Simulation summary

When Sr₂Mg₃ZnGe₄ (P4̄m2) is calculated with r²SCAN, the interband imaginary permittivity ε″ at 0.5 eV is 20, the interband imaginary permittivity ε″ at 0.75 eV is 9.4, the interband imaginary permittivity ε″ at 1 eV is 5.5, the interband imaginary permittivity ε″ at 1.25 eV is 4.8, the interband imaginary permittivity ε″ at 1.5 eV is 5.5 and the interband imaginary permittivity ε″ at 2 eV is 12.

We ran r²SCAN on ScCuAuGa (F-43m) and found that its interband imaginary permittivity ε″ at 0.5 eV is 5.3, its interband imaginary permittivity ε″ at 0.75 eV is 19, its interband imaginary permittivity ε″ at 1 eV is 16, its interband imaginary permittivity ε″ at 1.25 eV is 31, its interband imaginary permittivity ε″ at 1.5 eV is 39 and its interband imaginary permittivity ε″ at 2 eV is 21.

We ran r²SCAN on CaNb2Ga4 (I4/mmm) and found that its interband imaginary permittivity ε″ at 3 eV is 17 and its interband imaginary permittivity ε″ at 5 eV is 12.

When Hf4RuRh3 (P4/mmm) is calculated with r²SCAN, the interband imaginary permittivity ε″ at 3 eV is 10 and the interband imaginary permittivity ε″ at 5 eV is 13.